Simulation summary

tetragonal AgBa2Br2O2 (space group I4/mmm) / r²SCAN+rVV10 / magnetic moment per atom 0.00 μ_B/atom
UNi2Ge2 (space group I4/mmm) / r2SCAN / density ρ 10.30 g/cm3 / formation energy ΔE_cp relative to the most competing phases 13 meV per atom / cohesive energy (E_coh) 5.03 eV atom⁻¹ / Fermi-level density of states 0.54 per eV per atom